{"formula": "LuGe3O6H3", "sg": "R3m", "xc": "mBJ", "mean electron mass [m_e]": 1.00}
{"formula": "monoclinic C5FeO5", "sg": "C2/c, No. 15", "xc": "r2SCAN+rVV10", "mean electron mass [m_e]": 3.72}
{"formula": "trigonal PtSnTi2S8", "sg": "P3m1, No. 156", "xc": "r2SCAN+rVV10", "mean electron mass [m_e]": 0.92}
{"formula": "PdTe2Br6", "sg": "P-1", "xc": "MS-B86bl", "mean electron mass [m_e]": 0.85}
{"formula": "tetragonal SnCs2Cl2At2", "sg": "I4/mmm, No. 139", "xc": "HSE06", "mean electron mass [m_e]": 0.30}
{"formula": "orthorhombic Al2Ga2ZnMgO8", "sg": "Imm2, No. 44", "case": "-1% biaxial strain in the (001) plane", "xc": "r²SCAN", "mean electron mass [m_e]": 0.33}
{"formula": "Ba2SiO4", "sg": "P21/m", "case": "-3.6% biaxial strain in the (100) plane", "xc": "HSE06", "mean electron mass [m_e]": 0.46}
{"formula": "monoclinic C6H14O5", "sg": "C2, No. 5", "case": "at 3 GPa", "xc": "HLE16", "mean electron mass [m_e]": 1.78}
{"formula": "monoclinic Au2AgK2FrSb2", "sg": "C2/m, No. 12", "xc": "TASK", "mean electron mass [m_e]": 0.28}
{"formula": "monoclinic Zn2HgMgTeSe3", "sg": "Cm, No. 8", "case": "+1.5% biaxial strain in the (001) plane", "xc": "PBEsol", "mean electron mass [m_e]": 0.08}
{"formula": "tetragonal Li10SiP2S12", "sg": "P42mc, No. 105", "xc": "r2SCAN+SOC", "mean electron mass [m_e]": 0.56}
{"formula": "KNiSbBr2Cl4", "sg": "C2", "xc": "PBEsol", "remark": "doubtful", "mean electron mass [m_e]": 3.63}
{"formula": "cubic TaYZnSrO6", "sg": "F-43m, No. 216", "xc": "PBEsol", "remark": "doubtful: two programs disagree under PBEsol", "mean electron mass [m_e]": 0.73}
{"formula": "orthorhombic Sn2SrSe3", "sg": "Immm, No. 71", "xc": "PBEsol", "mean electron mass [m_e]": 0.14}
{"formula": "monoclinic C10H8N6", "sg": "P21, No. 4", "case": "at 1 GPa", "xc": "LAK", "remark": "doubtful", "mean electron mass [m_e]": 4.00}
{"formula": "monoclinic C8H4N2", "sg": "P21/c, No. 14", "case": "at 1.5 GPa", "xc": "r2SCAN+D3(BJ)", "mean electron mass [m_e]": 1.56}